First-principles data

Crystal	Space group	Case	Method	Remark	Result
Ca₄P₈Sr	C2/m	at 600 K	r²SCAN	-	lattice thermal conductivity (a) 2.1 W/(m K); lattice thermal conductivity (b) 1.8 W/(m K); lattice thermal conductivity (c) 2.6 W/(m K)
O₅Te₂Ti₂Y₂	I4/mmm	at 300 K	r2SCAN+rVV10	metallic, and in good metals electrons carry most of the heat; the lattice part leaves out scattering by electrons, so may be too high	lattice thermal conductivity (a) 8.2 W/(m K); lattice thermal conductivity (b) 8.2 W/(m K); lattice thermal conductivity (c) 1.4 W/(m K)
KCaF3	Pnma	holes	r2SCAN + spin-orbit coupling	The holes are so heavy that they may hop rather than move in bands, which the calculation assumes	Seebeck coefficient at 600 K (doping 1e+18 per cm³) 942 μV/K; Seebeck coefficient at 600 K (doping 1e+19 per cm³) 744 μV/K; Seebeck coefficient at 600 K (doping 1e+20 per cm³) 546 μV/K; Seebeck coefficient at 600 K (doping 1e+21 per cm³) 348 μV/K
B₆C	R-3m	at 300 K	r²SCAN	-	lattice thermal conductivity 130 W/(m K); isotopically pure lattice thermal conductivity 150 W/(m K); lattice thermal conductivity in 100 nm grains 41 W/(m K); lattice thermal diffusivity 57 mm²/s; isochoric heat capacity 2.32 MJ/(m³ K); heat capacity weighted anharmonic linewidth percent of frequency 0.17